Computed values

We ran GGA-PBEsol on tetragonal IrYSi3 (I4mm, No. 107) (r2SCAN structure) and found that its a-axis ρ₀λ figure of merit in the constant-mean-free-path approximation is 20.8 ×10⁻¹⁶ Ω m², its ρ₀λ product along c (constant mean free path approximation) is 19.1 ×10⁻¹⁶ Ω m² and its resistivity-mean free path product ρλ in the constant-λ approximation (from the orientationally averaged conductivity) is 20.2 ×10⁻¹⁶ Ω m².
When gaseous W(PH3) (name: (phosphine)tungsten) is calculated with B2GP-PLYP-D3(BJ)//ωB97X-D3(BJ) (remark: not checked against measurements; a ground state's spin is unsure; the neutral has a lower form), the E(neutral) − E(anion) with both at the neutral equilibrium geometry is 0.25 eV and the adiabatic electron affinity (rearranged anion) is 2.09 eV.